Computed values

[PET-OMAD-S (machine-learned potential)] Ga4AlN4Sb [R3m]: heat of formation = -0.5 eV atom⁻¹
[MACE-MPA-0 (machine-learned potential)] Al2Ga2SiO8 [C2/m]: cell volume per atom = 10 Å³ per atom
[DFT-r2SCAN] chalcopyrite magnesium silicon nitride [I-42d], +3% biaxial strain in the (001) plane: lattice constant a = 4.725 Å, c = 7.637 Å, D_calc = 3.132 g/cm³, average distance from each atom to its closest neighbor = 1.847 Å, minimum first-shell coordination distance d_min of Si = 1.754 Å, longest Si–X distance (X = first-shell neighbor) = 1.754 Å [lab value: unstrained MgSiN2 (Pna21): density 3.12 g/cm³ (X-ray density, X-ray powder diffraction)]
[DFT-r2SCAN] CaAl2S4 [I422]: minimum optical phonon frequency ω_min at the Γ point (imaginary modes negative) = 71.12 1/cm
[PET-MAD-S 1.6 (machine-learned potential)] SnGe3 [R3m]: heat of formation = 0.0 eV atom⁻¹
[DFT-r2SCAN] MgZnHfO4 [Cm]: average distance between Zn and its 4 nearest neighbours = 1.978 Å, average distance between Mg and its 4 nearest neighbours = 1.968 Å
[DFT-r2SCAN] TiNbCN [Pmma]: D_calc = 6.649 g/cm³, average distance from each atom to its closest neighbor = 2.178 Å, lattice constant a = 5.231 Å, b = 3.029 Å, c = 5.258 Å, mean Ti-site bond distance (CN = 6) = 2.185 Å
[DFT-PBEsol] Li4IrO4 [C2/m] (remark: not the ground state): minimum optical phonon frequency ω_min at the Γ point (imaginary modes negative) = -141.2 1/cm